Calculated properties

Compound & Space group & Functional & Remark & Result \\
\hline
Ge₂Nb₂TaTi & P4mm & r2SCAN meta-GGA & - & lattice parameter a 3.746 Å; c lattice constant 7.268 Å; mass per unit volume 9.116 g/cm³; mean nearest-neighbour distance 2.625 Å; mean Ti–neighbor distance (5 nearest neighbors) 2.698 Å \\
BrHIK & Pm & r2SCAN meta-GGA & - & lattice parameter a 4.872 Å; lattice parameter b 4.702 Å; c lattice constant 6.885 Å; mass per unit volume 2.652 g/cm³; mean nearest-neighbour distance 2.179 Å; lattice parameter β (conventional cell) 101.4 degrees \\
cubic Sr2Si & Fm-3m & r2SCAN meta-GGA & - & lattice parameter a 7.631 Å; mass per unit volume 3.040 g/cm³; mean nearest-neighbour distance 3.304 Å \\
InPd₃ & Immm & r2SCAN meta-GGA & - & lattice parameter a 4.119 Å; lattice parameter b 4.125 Å; c lattice constant 7.527 Å; mass per unit volume 11.27 g/cm³; mean nearest-neighbour distance 2.789 Å; mean In–neighbor distance (12 nearest neighbors) 2.832 Å \\
SrMgHfPt2 & F222 & r2SCAN meta-GGA & - & lattice parameter a 6.181 Å; lattice parameter b 6.192 Å; c lattice constant 11.74 Å; mass per unit volume 10.06 g/cm³; mean nearest-neighbour distance 2.827 Å; mean Hf–neighbor distance (4 nearest neighbors) 2.689 Å \\
MoN₂Zn & P6₃mc & DFT (PBEsol) & - & lattice parameter a 2.897 Å; c lattice constant 11.39 Å; mass per unit volume 7.592 g/cm³; mean nearest-neighbour distance 1.981 Å \\
F & Cmce & HSE06+D3 & doubtful: two programs disagree under rVV10 & lattice parameter a 5.174 Å; lattice parameter b 3.558 Å \\
Pb4Sn2SeTe5 & P3m1 & DFT (PBEsol) & - & lattice parameter a 4.478 Å; c lattice constant 21.95 Å; mass per unit volume 7.770 g/cm³; mean nearest-neighbour distance 3.144 Å \\